## Si, neutral lattice vacancy (VSi), relative to the pure elements, supercell of 54 atoms
RPBE results
remark: doubtful: it includes the strain energy of another functional's geometry
E_form: 3.3 eV
experiment: Si (Fd-3m): vacancy formation energy = 3.95 eV (single crystal, from unified metal diffusion and crystal growth defect data)

## (110) NbP surface (space group I4_1md, tetragonal), film 3.5 angstroms in thickness
r²SCAN results
surface formation energy: 2.2 J/m²

## (100) RbO surface (space group Immm, orthorhombic), film 8.3 angstroms in thickness
PBEsol results
electron affinity χ: 0.9 eV

## Ta5VN6 (space group P-6, hexagonal)
SCAN results
E_f: -1.3 eV atom⁻¹

## 3R-Nb2CS2, two-dimensional crystal, 1-layer-thick film
r2SCAN+D3(BJ) results
E_f: -1.0 eV atom⁻¹

## Al3InSb3As (space group R3m)
MACE-MPA-0 (machine-learned potential) results
mean atomic volume: 30 Å3/atom

## InGa2As3 (space group Imm2, orthorhombic)
MS2 results
calculated VBM–CBM gap: 0.6 eV

## (100) MgGaN surface (space group P4/nmm, tetragonal), film 4.8 angstroms in thickness
PBE results
remark: doubtful
work function Φ: 4.1 eV

## (11-20) ordered AlP0.5As0.5 surface (space group R3m, rhombohedral), film 9.9 angstroms in thickness
HSE06 results
ionization energy: 6.0 eV

## HfNbO4 (space group I-4m2), (100) surface, 6.0 Å film
PBEsol results
mean nearest-neighbor separation: 1.945 Å
slab thickness between the outermost nuclei: 4.979 Å
minimum nearest-neighbour distance: 1.839 Å

## ZrN (space group P63/mmc), (10-10) surface, 10.9 Å film
LDA results
work function Φ: 3.6 eV
experiment: ZrN (Fm-3m): work function = 3.9 eV

## (010) ordered Mg0.25Zn0.75O surface (space group Cm, monoclinic), film 6.5 angstroms in thickness
HSE06@PBE results
electron affinity χ: 3.8 eV